Computed values

Compound, Space group, Theory, Result
monoclinic Na2U2HfS6, C2/m, r2SCAN, nearest-neighbour Hf–S distance 2.57 angstrom; nearest-neighbour U–S distance 2.78 angstrom; nearest-neighbour Na–S distance 2.87 angstrom
rhombohedral MgMn3O7, R-3, r2SCAN+U, G 41.0 GPa; elastic modulus (E) 109 GPa; Poisson's ratio (μ) 0.33; mass per unit volume 4.19 g/cm³; B 92.2 GPa; universal anisotropic index 15